formula, symmetry, method, theoretical largest E_g near the Fermi energy [eV], theoretical E_gap (HOMO-LUMO) [eV]
GeSi11, Cm, GFN1-xTB (tight binding), 0.418, 0.418